Simulation summary

Calculations on orthorhombic CdMn₂O₃ (Cmc2₁, #36) with r2SCAN+U yield a calculated smallest direct gap of 0.25 eV.